Calculated properties

Calculations on substitutional boron on the gallium site paired with substitutional manganese on the gallium site in GaN (charge 0, C1 symmetry, local vibrational mode: the highest of 9) with RPBE at r²SCAN's lattice (remark: may lie within the host's longitudinal optical band) yield a harm. freq. of 779 cm⁻¹.

Calculations on a gain peak (mostly the C-O stretch of CO bonded to Ru) in the infrared difference spectrum (after less before, reacting groups only, field normal to the surface, 20 cm-1 line width) of the step Ru(chd)(CO)3 → Ru(chd)(CO)2* + CO (chd = 1,3-cyclohexadiene) on OH-terminated α-Al2O3(0001) with 15.3 bridging OH nm⁻² (1.4 nm² cell) with r²SCAN+rVV10 (remark: not checked against measurements; the product may have lower forms) yield an infrared intensity per cell of a single line as high as the gain peak of 9.7 km/mol.

Calculations on the band of the antisymmetric N-H stretch of hydrogen-bonded NH2 bonded to two Si (one mode per cell) at the reacting site after the step N-MoCl4* + NH3 → N-MoCl3(NH2)* + HCl (earlier: MoCl5 binds at N-H and loses Cl as HCl; one surface proton had also moved) on (0001) surface of β-Si3N4 bearing 6.0 NH2 and 6.0 NH per square nanometer (1.5 nm² cell) with r²SCAN+rVV10 (remark: not checked against measurements; the product may have lower forms) yield an infrared band strength per cell for out-of-plane polarisation of 0.5 km/mol.

Calculations on a Zn atom (neighbours O at 1.86, 1.97 and 2.12 Å; H at 1.78 Å; nearest metal In at 3.02 Å; 1.78 Å from the defect) at an O vacancy holding one H (charge 0; as H on metal; the missing O was bonded to 1 In, 1 Ga and 2 Zn; nearest metals Ga at 2.0 Å, Zn at 2.2 Å, In at 2.3 Å, Zn at 2.4 Å and In at 3.5 Å) in amorphous InGaZnO4 with HSE06 on r²SCAN geometries (remark: a learned potential made the glass; it may ionize in a larger cell; this form is never the stable one in HSE06) yield a site-projected s spin magnetisation (PAW sphere) of 0.003 electrons, an atomic p spin population (PAW sphere) of 0.006 electrons and a local d spin magnetization in the PAW sphere of 0.002 electrons.

With HISS, we obtain for silicon at a substitutional site paired with the vacancy in Ge (net spin 0 μB at charge 0 and 1 μB at charge -1, in a metastable form at charge -1) (remark: the spin is unsure; the pair isn't bound at some charges) a ΔQ (0/-1) of 4.34 amu^½ Å and a maximum atomic displacement between charge states 0 and -1 of 0.29 Å.

Calculations on the reaction O-TiCl3* + H2O → O-TiCl2(OH)* + HCl (co-reactant's ligand exchange; following O-H* + TiCl4 → O-TiCl3* + HCl; the grafted Ti is bonded to one O and two OH of the surface) on hydroxylated hexagonal La2O3(0001), with 10.0 OH per nm² (1.20 nm² cell) with r²SCAN+rVV10 yield an interatomic distance of the newly created Ti-O bond in the reaction product of 1.93 Å.

Calculations on the gas-phase protolysis InF3 + HN(CH3)2 → In(N(CH3)2)F2 + HF with PBE0-D3(BJ)//ωB97X-D3(BJ) yield a molar reaction enthalpy Δ_rH at T = 298 K of 25.1 kJ/mol.

With PBEsol, we obtain for planar-constrained hexagonal h-AlN with 8.33% of the cations replaced by Be and 8.33% by Ge (stress-free, one quasi-random Al40Be4Ge4N48 cell) (remark: not checked against measurements) an a-axis lattice parameter of 3.262 Å and a c-axis lattice constant of 4.218 Å.